compound; space group; case; method; remark; result; measured
SnZnO2; Cm; -; PBE+D3(BJ); -; formation energy -1.32 eV/atom; -
PbTiBr6; R3; -; LDA; doubtful: it includes the strain energy of another functional's geometry; formation energy -1.36 eV/atom; -
rocksalt RbCl; -; -; r2SCAN; -; "density 2.776 g/cm³; mean distance to the nearest neighbour 3.307 Å; lattice constant a 6.614 Å; mean distance from the Rb site to its 6 nearest neighbours 3.307 Å"; density 2.8256 g/cm³ (210 K), a = 6.592 Å (NaCl type, powder, 299 K, X-ray diffraction)
ZrTaNb2N4; P3m1; -; PBEsol; -; volume 11.0 Å³/atom; -
Al4NSb3; #65; -; LDA; doubtful: it relaxed to a cell whose proportions differ from the given one's by over 8%; formation energy 0.27 eV/atom; -
CdI2-type HfSe2; -; +1.6% strain applied along the [11-20] axis; LDA; -; lowest optical phonon at the zone centre (negative if imaginary) 96.53 cm⁻¹; -
zircon (ZrSiO4); -; -4.5% [110] uniaxial strain, lateral dimensions fixed; PBE; -; "mean distance to the nearest neighbour 1.703 Å; shortest distance from O to its first shell of neighbours 1.624 Å; longest distance from O to its first shell of neighbours 1.624 Å"; -
AuBiH4; #65; under an applied pressure of 4.5 GPa; LDA (VWN); -; density of states within about 0.2 eV of the Fermi level 0.208 states/eV per atom; -
Hf2CoPt3Si4; #115; -; LDA; -; net magnetic moment 0.02 μB/atom; -
NaFeO2; #166; (11-20)-layered antiferromagnetic order; rev-vdW-DF2; -; largest spin moment on one atom 0.987 μB; NaFeO2 (β, Pna21): ordered moment 4.2 μB (for Fe, 290 K)
Ti2NiSi3; #21; -; PBEsol; -; theoretical band gap 0.00 eV; -
YScAl2N4; #10; -; SevenNet-l3i5 (machine-learned potential); -; "shear modulus (Hill average) 63.75 GPa; Young's modulus (Hill average) 171.5 GPa; Poisson's ratio (Hill average) 0.345; longitudinal speed of sound in a polycrystal 7.574 km/s; transverse speed of sound in a polycrystal 3.684 km/s; elastic Debye temperature 558.0 K"; -
ScVBr6; #162; -2% strain applied along the [1-100] axis; optB88-vdW; -; "density of states within about 0.2 eV of the Fermi level 0.735 states/eV per atom; spin polarisation near the Fermi level 100 %; largest spin moment on one atom 1.903 μB"; -
Ga4Te2SeS; #156; -; PET-OMat-S+D3(BJ) (machine-learned potential); -; "shear modulus (Hill average) 16.60 GPa; Young's modulus (Hill average) 41.82 GPa; elastic constant C11 80.74 GPa; elastic constant C12 22.39 GPa; elastic constant C13 9.40 GPa; elastic constant C33 38.53 GPa"; -
Na5LiS6; #38; (010) biaxial strain, ε = +2.4%; PBE; -; hole mass (harmonic mean over directions) 0.984 m_e; -
AgCu7O4; #166; -1.5% strain applied along the [1-100] axis; PBE; -; "lattice constant a 6.081 Å; lattice constant c 15.64 Å; density 6.074 g/cm³; mean distance to the nearest neighbour 1.889 Å; shortest distance from O to its first shell of neighbours 1.834 Å; longest distance from O to its first shell of neighbours 1.908 Å"; -